Simulation summary

Within DFT-r2SCAN, AlHfSi (space group Cmcm) is found to have an electrons per atom (filled shells, Hf 5d) of 3.4, a band centre from the Fermi level (filled shells, Hf 5d) of -2.66 eV, an electrons per atom (filled shells, Al 3p) of 2.1, a band centre from the Fermi level (filled shells, Al 3p) of -3.37 eV, an electrons per atom (filled shells, Si 3p) of 2.7 and a band centre from the Fermi level (filled shells, Si 3p) of -3.81 eV. Au6AlSn (space group C2/m) was studied in DFT-r2SCAN, where its electrons per atom (filled shells, Au 5d) equals 9.7, its band centre from the Fermi level (filled shells, Au 5d) equals -4.63 eV, its electrons per atom (filled shells, Al 3p) equals 2.3, its band centre from the Fermi level (filled shells, Al 3p) equals -4.52 eV, its electrons per atom (filled shells, Sn 5s) equals 1.7 and its band centre from the Fermi level (filled shells, Sn 5s) equals -6.82 eV. Ca8Pt2Ga (space group C2/m) was studied in DFT-r2SCAN, where its electrons per atom (filled shells, Pt 5d) equals 9.5, its band centre from the Fermi level (filled shells, Pt 5d) equals -3.12 eV, its electrons per atom (filled shells, Ga 4s) equals 1.7, its band centre from the Fermi level (filled shells, Ga 4s) equals -5.58 eV, its electrons per atom (filled shells, Ga 4p) equals 3.6 and its band centre from the Fermi level (filled shells, Ga 4p) equals -1.06 eV. InScZnS3 (space group Cmcm) was studied in DFT-r2SCAN, where its electrons per atom (filled shells, S 3p) equals 4.9 and its band centre from the valence band top (filled shells, S 3p) equals -2.93 eV. BiIn2As (space group I-42d) was studied in r2SCAN+rVV10, where its electrons per atom (filled shells, In 5s) equals 1.1, its band centre from the Fermi level (filled shells, In 5s) equals -5.84 eV, its electrons per atom (filled shells, In 5p) equals 1.7, its electrons per atom (filled shells, Bi 6s) equals 1.6, its band centre from the Fermi level (filled shells, Bi 6s) equals -10.86 eV and its electrons per atom (filled shells, Bi 6p) equals 3.4. Within r2SCAN+rVV10, Cd2Sr2NaSb3 (space group Pnma) is found to have an electrons per atom (filled shells, Cd 4d) of 10, a band centre from the valence band top (filled shells, Cd 4d) of -9.13 eV, an electrons per atom (filled shells, Sb 5s) of 1.8, a band centre from the valence band top (filled shells, Sb 5s) of -8.97 eV, an electrons per atom (filled shells, Sb 5p) of 4.7 and a band centre from the valence band top (filled shells, Sb 5p) of -1.93 eV. CrInBaF6 (space group P3m1) was studied in r2SCAN+U, where its electrons per atom (filled shells, Cr 3d) equals 3.9, its band centre from the valence band top (filled shells, Cr 3d) equals -3.03 eV, its electrons per atom (filled shells, F 2p) equals 5.7 and its band centre from the valence band top (filled shells, F 2p) equals -4.53 eV. InBi2Ba3O9 (space group P-3m1) was studied in DFT-r2SCAN, where its electrons per atom (filled shells, Ba 5p) equals 5.9, its band centre from the Fermi level (filled shells, Ba 5p) equals -12.35 eV, its electrons per atom (filled shells, Bi 6s) equals 1.1, its band centre from the Fermi level (filled shells, Bi 6s) equals -9.60 eV, its electrons per atom (filled shells, Bi 6p) equals 1.1 and its band centre from the Fermi level (filled shells, Bi 6p) equals -5.32 eV.